| Formula | Symmetry | Method | Result |
|---|---|---|---|
| PbMgO₃ | R3̄, rhombohedral | a calculation of effective masses (r2SCAN on HSE06's structure, without spin-orbit coupling) | hole effective mass in the lightest direction 2.90 mₑ; m_h* along the heaviest direction 3.43 mₑ; splitting between the top two valence bands at the VBM 0.17 eV; smallest splitting between the lowest and next conduction bands near the conduction band minimum 2.47 eV; smallest energy separation to the next band among states near the valence band maximum 0.00 eV |
| monoclinic Ag₂CO₃ | - | a calculation of effective masses (r2SCAN on HSE06's structure, without spin-orbit coupling) | hole effective mass in the lightest direction 0.85 mₑ; splitting between the top two valence bands at the VBM 1.34 eV; minimum same-k energy spacing from the lowest conduction band to the next near the conduction band minimum in r²SCAN 1.60 eV; smallest energy separation to the next band among states near the valence band maximum 0.81 eV; splitting between the spin-up and spin-down conduction band minima 0.00 eV; energy separation between the VBM and the opposite-spin valence band edge 0.00 eV |
| MgIn₂Se₄ | R3̄m, rhombohedral | a calculation of effective masses (r2SCAN on HSE06+D3's structure, without spin-orbit coupling) | hole effective mass in the lightest direction 1.62 mₑ; splitting between the top two valence bands at the VBM 0.24 eV; smallest splitting between the lowest and next conduction bands near the conduction band minimum 1.15 eV; smallest energy separation to the next band among states near the valence band maximum 0.00 eV |
| ordered In₀.₅Ga₀.₅N | P3m1, trigonal | a calculation of effective masses (r2SCAN on HSE06's structure, without spin-orbit coupling) | hole effective mass in the lightest direction 1.12 mₑ; m_h* along the heaviest direction 2.33 mₑ; splitting between the top two valence bands at the VBM 0.00 eV; smallest splitting between the lowest and next conduction bands near the conduction band minimum 3.00 eV; smallest energy separation to the next band among states near the valence band maximum 0.00 eV |
| Rb₄CdSbCl₃ | Pmn2₁, orthorhombic | a calculation of effective masses (r2SCAN on HSE06's structure, without spin-orbit coupling) | hole effective mass in the lightest direction 0.11 mₑ; splitting between the top two valence bands at the VBM 0.89 eV; smallest splitting between the lowest and next conduction bands near the conduction band minimum 0.26 eV; smallest energy separation to the next band among states near the valence band maximum 0.80 eV; splitting between the spin-up and spin-down conduction band minima 0.00 eV; energy separation between the VBM and the opposite-spin valence band edge 0.00 eV |
| Li₂BaP₂ | I4/mmm, tetragonal | r2SCAN+rVV10 | hole effective mass in the lightest direction 0.35 mₑ; m_h* along the heaviest direction 0.85 mₑ; density of states effective mass of holes m_dh 1.93 mₑ; splitting between the top two valence bands at the VBM 0.54 eV; smallest energy separation to the next band among states near the valence band maximum 0.00 eV; energy separation between the VBM and the opposite-spin valence band edge 0.00 eV |
| I-Cu₂WS₄ | I4̄2m, tetragonal | a calculation of effective masses (r2SCAN on HSE06+D3's structure, without spin-orbit coupling) | hole effective mass in the lightest direction 1.09 mₑ; m_h* along the heaviest direction 1.60 mₑ; splitting between the top two valence bands at the VBM 0.10 eV; smallest splitting between the lowest and next conduction bands near the conduction band minimum 0.06 eV; smallest energy separation to the next band among states near the valence band maximum 0.00 eV; splitting between the spin-up and spin-down conduction band minima 0.00 eV |
| GaSiS | R-3m | a calculation of effective masses (r2SCAN on HSE06's structure, without spin-orbit coupling) | hole effective mass in the lightest direction 0.32 mₑ; splitting between the top two valence bands at the VBM 0.00 eV; smallest splitting between the lowest and next conduction bands near the conduction band minimum 0.94 eV; smallest energy separation to the next band among states near the valence band maximum 0.00 eV |